Computed values

Calculations on the etch step (*Ge)(*GeH)(*Si)SiF + HF(g) → (*GeH)(*Si)SiF2 + *GeH (HF breaking the Si-Ge back bond) on Si₀.₅Ge₀.₅(100)-(2×1):H (one H per dimer atom) (attack on the 2.39 Å bond of Si, initial distances to F, Si, Ge and Ge of 1.61, 2.36, 2.39 and 2.46 Å respectively, 1.22 nm² slab cell) with transition-state theory on RPBE//r²SCAN+rVV10 (remark: r2SCAN+rVV10 missed its lab check on barriers; one random arrangement of the alloy) yield a log10 of the rate of crossing the barrier in s⁻¹ (from the gas at 1 Torr, per free site, 25 °C) of -19.9, a log10 of the rate of crossing the barrier in s⁻¹ (from the gas at 1 Torr, per free site, 250 °C) of -10.1 and a log10 of the rate of crossing the barrier in s⁻¹ (from the gas at 1 Torr, per free site, 600 °C) of -4.8.
Calculations on the etch step (*O)2SiF2 + CH3F(g) → (*O)SiF3 + *OCH3 (CH3F breaking the Si-O back bond) on α-quartz SiO₂(0001) slab at a geminal hydroxyl coverage of 9.7 OH/nm² (simulation cell of 1.44 nm²) with transition-state theory on HSE06-D3(BJ)//r²SCAN+rVV10 with a ωB97M-V cluster correction (remark: r2SCAN+rVV10 missed its lab check on barriers) yield a log10 of the rate of crossing the barrier in s⁻¹ (from the gas at 1 Torr, per free site, 25 °C) of -49.5, a log10 of the rate of crossing the barrier in s⁻¹ (from the gas at 1 Torr, per free site, 250 °C) of -27.7, a log10 of the rate of crossing the barrier in s⁻¹ (from the gas at 1 Torr, per free site, 600 °C) of -15.9, a log10 of the rate constant of crossing the barrier in s⁻¹ (from the adsorbed state, 25 °C) of -46.0, a log10 of the rate constant of crossing the barrier in s⁻¹ (from the adsorbed state, 250 °C) of -21.8 and a log10 of the rate constant of crossing the barrier in s⁻¹ (from the adsorbed state, 600 °C) of -8.8.
Calculations on the reaction SiHCl3(g) + H* → SiHCl2* + HCl(g) (exchange with a surface group; the two bonds swap partners) at a surface Si atom on Si(111) covered with adsorbed hydrogen (in-plane supercell area of 1.15 nm²) with transition-state theory on r²SCAN+rVV10 (remark: not checked against measurements) yield a log10 of the rate of crossing the barrier in s⁻¹ (from the gas at 1 Torr, per free site, 400 °C) of -13.1, a log10 of the rate of crossing the barrier in s⁻¹ (from the gas at 1 Torr, per free site, 600 °C) of -9.6, a log10 of the rate of crossing the barrier in s⁻¹ (from the gas at 1 Torr, per free site, 800 °C) of -7.4, a log10 of the rate of crossing the barrier in s⁻¹ (from the gas at 1 Torr, per free site, 1000 °C) of -5.9, a log10 of the rate constant of crossing the barrier in s⁻¹ (from the adsorbed state, 400 °C) of -3.7 and a log10 of the rate constant of crossing the barrier in s⁻¹ (from the adsorbed state, 600 °C) of 0.0.
With transition-state theory on HSE06-D3(BJ)//r²SCAN+rVV10, we obtain for the reaction SiH3CH3(g) → SiH3* + CH3* (dissociative adsorption) at the two atoms of one dimer (bare Ge and bare Ge) on H/Ge(001)-(2×1), H-covered everywhere but the reaction site (A = 2.56 nm² per surface cell) (remark: r2SCAN+rVV10 missed its lab check on barriers) a log10 of the rate of crossing the barrier in s⁻¹ (from the gas at 1 Torr, per free site, 300 °C) of -7.2, a log10 of the rate of crossing the barrier in s⁻¹ (from the gas at 1 Torr, per free site, 400 °C) of -5.9, a log10 of the rate of crossing the barrier in s⁻¹ (from the gas at 1 Torr, per free site, 500 °C) of -4.9, a log10 of the rate constant of crossing the barrier in s⁻¹ (from the adsorbed state, 300 °C) of -1.6, a log10 of the rate constant of crossing the barrier in s⁻¹ (from the adsorbed state, 400 °C) of 0.4 and a log10 of the rate constant of crossing the barrier in s⁻¹ (from the adsorbed state, 500 °C) of 1.9.